First-principles data

Calculations on an H atom (of a hydroxyl; nearest O at 0.965 and 2.89 Å; its O has Ga at 1.96 Å (which has 5 O), Zn at 2.15 Å (5 O), In at 2.63 Å (4 O)) at interstitial H (charge -1; as a hydroxyl; nearest metals Ga at 2.5 Å, Zn at 2.7 Å, In at 3.0 Å, In at 3.2 Å and Zn at 3.6 Å) in amorphous InGaZnO4 with DFT-r2SCAN (remark: such values missed their lab check, which had only other elements; a learned potential made the glass; metals trap two of the electrons, and in HSE06 such forms are almost never as stable as charge +1; includes a lasting rearrangement of the glass) yield a ²H NMR quadrupolar coupling parameter C_Q of 0.307 MHz and an asymmetry parameter η of the electric field gradient tensor of 0.03.

With r2SCAN+rVV10, we obtain for a free-standing (010) film of 6 cation layers cut from polar orthorhombic (Pca21) HfO2 (polar axis c, with 1 HF taken up on each face per 26 Å² cell) (remark: not checked against measurements) a layer-averaged bond length for cation layer 1 (layer 1 outermost, both faces averaged) of 2.083 angstrom, a layer-averaged bond length for cation layer 2 (layer 1 outermost, both faces averaged) of 2.130 angstrom and a layer-averaged bond length for cation layer 3 (layer 1 outermost, both faces averaged) of 2.134 angstrom.

Calculations on a surface O atom (bonded to H and Si, and to Al of the adsorbate; level with the adsorbate-free surface's top heavy atom) beside the adsorbed product of the step O-AlCl2* + H2O → O-AlCl(OH)* + HCl (earlier: AlCl3 monomer binds at O-H and loses Cl as HCl) on α-cristobalite SiO₂(101) surface with 4.9 single silanol groups per nm² (coverage 0.61 per nm²) with r2SCAN+rVV10 (remark: the product may have lower forms) yield a d_O-H of 0.97 angstrom, a d_O-Si of 1.70 angstrom and a surface–adsorbate O–Al bond length of 1.92 angstrom.

With r2SCAN ΔSCF on r2SCAN+rVV10 geometries, we obtain for an N atom (bonded to 2 C and Zr; accepting an H bond from O; one of 3 alike) of intact adsorbed Zr(NMe2)4 on surface-hydroxylated (0001) α-Al₂O₃ (areal density of bridging OH = 15.3 nm⁻²) (coverage 0.73 per nm²) (remark: not checked against measurements) a nitrogen 1s binding energy minus that of nitrogen bonded to 2 carbon atoms and one zirconium atom in gaseous Zr(NMe2)4 of -0.91 eV, an initial-state N 1s binding-energy shift vs. N bound to 2 C and Zr in Zr(NMe2)4(g) of -0.17 eV and a final-state (screening) part of the N 1s shift (relative to N bonded to 2 C and Zr in gaseous Zr(NMe2)4) of -0.74 eV.